{"compound": "Ca16Hf15TeO48", "space_group": "P1", "method": "DFT (r2SCAN)", "Young's modulus E [GPa]": 229}
{"compound": "Rb4Hf2B7N7F12", "space_group": "P1", "method": "PBE0", "electronic band gap at the PBE0 level [eV]": 6.80}
{"compound": "AgMgAlTe3", "space_group": "C222_1", "method": "r2SCAN+rVV10", "cell volume per atom [A^3/atom]": 31.3}
{"compound": "NaMgPt6Ag2B2", "space_group": "P6/mmm", "system": "(0001)-oriented surface", "method": "DFT (r2SCAN)", "specific surface energy [J m⁻²]": 1.13}
{"compound": "NaGaSi2N4", "space_group": "I-4", "method": "hybrid DFT (HSE06)", "calculated bandgap [eV]": 4.12}
{"compound": "MgBe4Se2S3", "space_group": "Cmc2_1", "method": "r2SCAN+rVV10", "formation energy per atom [eV atom⁻¹]": -1.16}
{"compound": "Pt5Te6", "space_group": "R-3m", "method": "r2SCAN+D4", "cell volume per atom [A^3/atom]": 23.6}
{"compound": "Ca5Si3", "space_group": "P6_3/mcm", "system": "(0001)-oriented surface", "method": "DFT (r2SCAN)", "specific surface energy [J m⁻²]": 0.63}
{"compound": "MnSnO4", "space_group": "P2_1/c", "method": "r2SCAN+rVV10", "formation energy per atom [eV atom⁻¹]": -1.97}
{"compound": "Ta2O5", "space_group": "P6/mmm", "method": "DFT (r2SCAN)", "mass per unit volume [g/cm^3]": 5.06, "formation energy ΔEcp relative to the most competing phases [meV atom⁻¹]": 136, "energy of cohesion [eV atom⁻¹]": 7.26, "observed": "Ta2O5 (phase not stated): density = 8.2 g/cm³ (printed as specific gravity); Ta2O5 (rhombic): cohesive energy = 7.1745 eV per atom (0 K)"}
{"compound": "Ni(NO3)2", "space_group": "C2/c", "method": "r2SCAN+U+rVV10", "compression modulus [GPa]": 22}
{"compound": "HfZr3O8", "space_group": "I-42m", "method": "DD-r2SCANH with spin-orbit coupling", "calculated bandgap [eV]": 6.54}
{"compound": "NaLiBe3O4", "space_group": "I4/m", "system": "neutral O vacancy, O-rich", "method": "DFT (r2SCAN)", "defect formation enthalpy ΔHf [eV]": 7.37}
{"compound": "AgCuSiSe3", "space_group": "Cc", "method": "hybrid DFT (HSE06)", "total magnetic moment per atom [μB/atom]": 0.00}
{"compound": "Cd2TeSe", "space_group": "P-4m2", "method": "HSE06+D3", "cell volume per atom [A^3/atom]": 30.5}
{"compound": "U4Zr4P7", "space_group": "R3m", "method": "DFT (r2SCAN)", "mass per unit volume [g/cm^3]": 7.95, "formation energy ΔEcp relative to the most competing phases [meV atom⁻¹]": 87, "energy of cohesion [eV atom⁻¹]": 5.88, "N(EF) [per eV per atom]": 0.51}
{"compound": "Y2PdSe", "space_group": "Cmcm", "system": "(0 1 0)-oriented surface", "method": "DFT (r2SCAN)", "work function φ [eV]": 3.00}
{"compound": "CoPt2", "space_group": "P6_3/mmc", "method": "DFT (r2SCAN)", "mass per unit volume [g/cm^3]": 17.50, "formation energy ΔEcp relative to the most competing phases [meV atom⁻¹]": 58, "energy of cohesion [eV atom⁻¹]": 5.46, "N(EF) [per eV per atom]": 0.80}
{"compound": "TiWSiO4(PO4)2", "space_group": "P-1", "method": "r2SCAN+U+rVV10", "shear modulus μ [GPa]": 42, "Young's modulus E [GPa]": 101}
{"compound": "Nb5V7O30", "space_group": "P2", "system": "(0 0 1)-oriented surface", "method": "band alignment in G0W0 (on r2SCAN's bands)", "remark": "a learned potential puts a cut that couldn't be used 0.80 J/m² lower", "IP (G0W0) [eV]": 9.17, "EA (G0W0, most stable surface) [eV]": 5.89}
{"compound": "Ni2MoO6", "space_group": "P42/mnm", "system": "element: O", "method": "r2SCAN+U", "formation energy of a surface O vacancy [eV]": -0.31}
{"compound": "TiFeSi2", "space_group": "Pbam", "system": "(1 2 0)-oriented surface", "method": "DFT (r2SCAN)", "specific surface energy [J m⁻²]": 2.11}
{"compound": "KCaSb", "space_group": "P4/nmm", "method": "hybrid DFT (HSE06)", "calculated direct gap Eg^dir [eV]": 2.43}
{"compound": "YPd2Ga", "space_group": "P6_3/mmc", "method": "DFT (PBEsol)", "compression modulus [GPa]": 120}
{"compound": "SiBAsO6", "space_group": "C2", "method": "r2SCAN+rVV10", "mass per unit volume [g/cm^3]": 3.24, "formation energy ΔEcp relative to the most competing phases [meV atom⁻¹]": 33, "energy of cohesion [eV atom⁻¹]": 5.66}
{"compound": "Y4Rh3Pt9", "space_group": "R-3", "method": "DFT (r2SCAN)", "cell volume per atom [A^3/atom]": 18.0}
{"compound": "IrSiP3", "space_group": "Pc", "system": "(1 0 1)-oriented surface", "method": "DFT (r2SCAN)", "remark": "may be polar", "specific surface energy [J m⁻²]": 1.53}
{"compound": "Heusler Co2MnSi", "space_group": "Fm-3m", "system": "(331) surface", "method": "DFT (r2SCAN)", "specific surface energy [J m⁻²]": 2.65}
{"compound": "NbPt3", "space_group": "I4/mmm", "system": "(1 1 1)-oriented surface", "method": "DFT (r2SCAN)", "specific surface energy [J m⁻²]": 2.24}
{"compound": "LiMgScTe3", "space_group": "P6322", "method": "r2SCAN+rVV10", "compression modulus [GPa]": 53}
{"compound": "GeS", "space_group": "R-3", "method": "hybrid DFT (HSE06)", "calculated bandgap [eV]": 1.05, "observed": "GeS (Pnma): band gap = 1.6 eV"}
{"compound": "K4MgS3", "space_group": "C222_1", "method": "r2SCAN+rVV10", "mass per unit volume [g/cm^3]": 1.93, "energy of cohesion [eV atom⁻¹]": 3.05}